DFT results

PBEsol gives Cd3ZnS3Te in Pm (+1% biaxial strain in the (010) plane, other dimensions held) a computed lowest direct band-gap energy E$_{dir}$ of 0.640 eV.
r2SCAN+D3(BJ)-ATM gives Na$_2$LiAg$_3$C$_6$ in R32 ([11-20] axis strained uniaxially by +2.25%) a computed lowest direct band-gap energy E$_{dir}$ of 2.596 eV.
RS-DDH predicts that Al$_2$CO in P-4m2 ((001) in-plane biaxial strain of +2%) has a computed lowest direct band-gap energy E$_{dir}$ of 2.805 eV.
HSE06 predicts that ordered Cd$_{0.25}$Zn$_{0.75}$Te in P-4m2 has a computed lowest direct band-gap energy E$_{dir}$ of 1.988 eV.
TASK predicts that MgAl2TiO6 in R3 (-1.2% uniaxial strain along [0001]) has a computed lowest direct band-gap energy E$_{dir}$ of 4.533 eV.
r2SCANh predicts that zinc-blende GaN in F-43m (-2.4% biaxial strain in the (001) plane, other dimensions held) has a computed lowest direct band-gap energy E$_{dir}$ of 3.147 eV. Experimentally, unstrained GaN (zincblende, F-43m) has a band gap of 3.3 eV (0 K, direct).
vdW-DF-cx predicts that In$_2$AsPSe$_6$Te$_2$ in P1 has a computed lowest direct band-gap energy E$_{dir}$ of 0.787 eV.
HSE06 gives ThSF$_2$ in Pmmn a computed lowest direct band-gap energy E$_{dir}$ of 3.993 eV.